Simulation summary

formula & symmetry & method & formation energy from the elements [eV/atom] \\
\hline
InSi$_2$P & Pmn2$_1$ & r2SCAN+rVV10 & -0.13 \\